Calculated properties

Calculations on LaPt2Zn3 (space group P6/mmm) with HSE yield an electronic DOS in a window of about ±0.2 eV centered on the Fermi energy of 0.413 states/eV per atom.

Calculations on RuMoHf2 (space group P4/mmm) with LDA yield an electronic DOS in a window of about ±0.2 eV centered on the Fermi energy of 0.920 states/eV per atom and an average v_F of 4.837 10⁵ m/s.